the reaction cyclo[CH(O)CH2CH2CHCHCH2CH2CH]* + O* → cyclo[CCH2CH2CH(O)CHCH2CH2CH]* + OH* on Ru(0001)
functional: rev-vdW-DF2
C–H distance in the transition state, breaking bond: 1.51 Å
length of the forming H-O bond in the transition state: 1.30 Å
transition-state imaginary-mode wavenumber with immobile slab atoms, sign dropped: 1508 cm⁻¹
total net Bader charge of the adsorbed species in the TS geometry: -1.62 e
zero-point vibrational energy correction to the forward reaction barrier: -0.13 eV

reaction Ni(acac)* → Ni(CH3C(O)CHC(CH2)O)* + H* on Ni/Si-terminated NiSi(010) (axes b < a < c), acac: acetylacetonate
functional: rev-vdW-DF2
C–H distance in the transition state, breaking bond: 1.54 Å
transition-state imaginary-mode wavenumber with immobile slab atoms, sign dropped: 904 cm⁻¹
total net Bader charge of the adsorbed species in the TS geometry: -1.47 e
zero-point vibrational energy correction to the forward reaction barrier: -0.13 eV

*CH3CH(CH3)O → *CH3C(CH3)O + *H over Rh(111)
functional: rev-vdW-DF2
C–H distance in the transition state, breaking bond: 1.54 Å
transition-state imaginary-mode wavenumber with immobile slab atoms, sign dropped: 742 cm⁻¹
total net Bader charge of the adsorbed species in the TS geometry: -0.32 e
zero-point vibrational energy correction to the forward reaction barrier: -0.18 eV

the reaction cyclo[CH2CH2CHCHCH]* → CpH* + H* on Ni(111)
functional: rev-vdW-DF2
C–H distance in the transition state, breaking bond: 1.42 Å
transition-state imaginary-mode wavenumber with immobile slab atoms, sign dropped: 700 cm⁻¹
total net Bader charge of the adsorbed species in the TS geometry: -0.28 e
zero-point vibrational energy correction to the forward reaction barrier: -0.13 eV

surface reaction CH3CH2C(O)CHCHCHCH* + O* ⟶ CH3CH2C(O)CHCHCCH* + OH* on the Mo(110) slab
functional: rev-vdW-DF2
C–H distance in the transition state, breaking bond: 1.54 Å
length of the forming H-O bond in the transition state: 1.29 Å
transition-state imaginary-mode wavenumber with immobile slab atoms, sign dropped: 1572 cm⁻¹
total net Bader charge of the adsorbed species in the TS geometry: -3.06 e
zero-point vibrational energy correction to the forward reaction barrier: -0.18 eV

surface reaction Ir(CH2CHCH2)3* + O* ⟶ Ir(CH2CHCH2)2(CH2CHCH)* + OH* on the Ir(111) slab
functional: rev-vdW-DF2
C–H distance in the transition state, breaking bond: 1.36 Å
length of the forming H-O bond in the transition state: 1.33 Å
transition-state imaginary-mode wavenumber with immobile slab atoms, sign dropped: 1267 cm⁻¹
total net Bader charge of the adsorbed species in the TS geometry: -0.35 e
zero-point vibrational energy correction to the forward reaction barrier: -0.11 eV

surface dissociation step CH3CH2CH2CH* + * → CH3CH2CH2C* + H* on Al/Sc-terminated Al3Sc(111)
functional: rev-vdW-DF2
C–H distance in the transition state, breaking bond: 1.71 Å
transition-state imaginary-mode wavenumber with immobile slab atoms, sign dropped: 1001 cm⁻¹
total net Bader charge of the adsorbed species in the TS geometry: -1.95 e
zero-point vibrational energy correction to the forward reaction barrier: -0.17 eV

CHC* -> C2* + H* on γ-TiAl(110) with Al termination
functional: rev-vdW-DF2
C–H distance in the transition state, breaking bond: 1.41 Å
transition-state imaginary-mode wavenumber with immobile slab atoms, sign dropped: 731 cm⁻¹
total net Bader charge of the adsorbed species in the TS geometry: -2.47 e
zero-point vibrational energy correction to the forward reaction barrier: -0.15 eV

reaction Ti(CH3CH(CH2)CH3)(N(CH3)2)2Cl* → Ti(CH3C(CH2)CH3)(N(CH3)2)2Cl* + H* on Al-terminated Al3Ti(110)
functional: rev-vdW-DF2
remark: further bonds break past the saddle
C–H distance in the transition state, breaking bond: 1.56 Å
transition-state imaginary-mode wavenumber with immobile slab atoms, sign dropped: 740 cm⁻¹
total net Bader charge of the adsorbed species in the TS geometry: -1.46 e
zero-point vibrational energy correction to the forward reaction barrier: -0.14 eV

the reaction CH3CH2CH2CH3* → CH3CH2CH2CH2* + H* on Pt(111)
functional: rev-vdW-DF2
C–H distance in the transition state, breaking bond: 1.53 Å
transition-state imaginary-mode wavenumber with immobile slab atoms, sign dropped: 928 cm⁻¹
total net Bader charge of the adsorbed species in the TS geometry: 0.21 e
zero-point vibrational energy correction to the forward reaction barrier: -0.12 eV

surface dissociation step CH2CHCHCH2* + * → CH2CHCHCH* + H* on N/Ti-terminated TiN(100)
functional: rev-vdW-DF2
C–H distance in the transition state, breaking bond: 1.58 Å
transition-state imaginary-mode wavenumber with immobile slab atoms, sign dropped: 1110 cm⁻¹
total net Bader charge of the adsorbed species in the TS geometry: -0.22 e
zero-point vibrational energy correction to the forward reaction barrier: -0.12 eV

*CH3NH → *CH2NH + *H over Co(0001)
functional: rev-vdW-DF2
C–H distance in the transition state, breaking bond: 1.47 Å
transition-state imaginary-mode wavenumber with immobile slab atoms, sign dropped: 903 cm⁻¹
total net Bader charge of the adsorbed species in the TS geometry: -0.43 e
zero-point vibrational energy correction to the forward reaction barrier: -0.16 eV